Calculations on C₅H₈S₃ (space group C2/c, No. 15) with optB88-vdW yield a direction-averaged hole mass m_h (harmonic mean) of 3.289 m0.
Calculations on SnTeS₄ (space group P2/m, No. 10) (under +3% shear between [100] and [010]) with r²SCAN+D3(BJ) (remark: doubtful) yield a direction-averaged hole mass m_h (harmonic mean) of 0.584 m0.
Calculations on Sr₆SSe₃Te₂ (space group C2/m, No. 12) with GGA-PBEsol yield a direction-averaged hole mass m_h (harmonic mean) of 0.398 m0.
With MS-PBEl, we obtain for C₂₄H₁₈NPS (space group P1̄, No. 2) (2 GPa) a direction-averaged hole mass m_h (harmonic mean) of 3.925 m0.